With PBEsol, we obtain for Fe5MnCoNi5 [Cm] a density of 8.751 g/cm^3, a mean NN distance of 2.453 Å, a unit-cell parameter a of 10.54 Å, a b lattice parameter of 3.509 Å, a unit-cell parameter c of 7.832 Å and a lattice parameter β (conventional cell) of 115.9 °.

Calculations on Pb incorporated on the As sublattice in SrFe2PAs [I4mm] (substitution level 1/5) with r2SCAN yield a unit-cell parameter a of 3.876 Å, a unit-cell parameter c of 11.68 Å, an avg. dopant–NN distance (4 neighbors) of 2.544 Å and a volume change per atom of 2.443 %.

Calculations on W incorporated on the Ge sublattice in Hf3Ge2 [P4/mbm] (substitution level 1/12) with HSE06 yield an electronic DOS in a window of about ±0.4 eV centered on the Fermi energy of 0.448 states/eV per atom.

With PET-OMat-S (machine-learned potential), we obtain for Cd6Sn2S4TeSe3 [Fmm2] an E_f of -0.4 eV atom⁻¹.

With r2SCAN, we obtain for NpO [Fm-3m] a net spin moment of 1.8 μB per atom.

With PBEsol, we obtain for the (110) surface of GaAl2P3 [C2221] (5.2 Å film) an electron affinity of 4.3 eV.

With PBEsol, we obtain for a (110)-oriented film of ZrNi2Ga (thickness ≈ 8 Å, Ge substituted for the outermost Ga) a mean NN distance of 2.514 Å, a vertical distance between the top and bottom atoms of 6.839 Å and a minimum distance d_min from a substitution site to any atom in the rest of the slab of 2.488 Å.

Calculations on an elpasolite Rb2NaNiF6(110) slab (thickness t = 5.9 Å) with HSEsol (remark: doubtful: this k-mesh is coarse for a metal) yield an E_vac − E_VBM of 8.0 eV.

With LDA, we obtain for B incorporated on the C sublattice (4-fold site) in Ca3C3Cl2 [Cmcm] (dopant: B, 8.33%) a theoretical largest energy gap near the Fermi level of 1.093 eV and a theoretical HOMO-LUMO gap of 0.000 eV.

With HSE06, we obtain for GaNbO4 [P2/c] a theoretical band gap of 4.8 eV.

With LDA, we obtain for chalcopyrite ZnGeAs2 a theoretical HOMO-LUMO gap of 0.044 eV.

Calculations on CaSb [R3m] with rev-vdW-DF2 (remark: doubtful: it includes the strain energy of another functional's geometry) yield an E_f of -0.9 eV atom⁻¹.

With HSE06+D3(BJ), we obtain for an ultrathin sheet of Ni3GaTe2 [P6_3/mmc] (1 monolayer) (remark: doubtful: it includes the strain energy of another functional's geometry) an E_f of -0.2 eV atom⁻¹.

Calculations on a HfAs(010) slab [Cmcm] (thickness t = 9.7 Å) with HSE12s yield a work function of 4.5 eV.

Calculations on MgSc2Pd3 [P-3m1] with r2SCAN yield a volume per atom of 17 Å³/atom.

With PBEsol, we obtain for Ni2CuAuTe8 [C2/m] a volume per atom of 23 Å³/atom.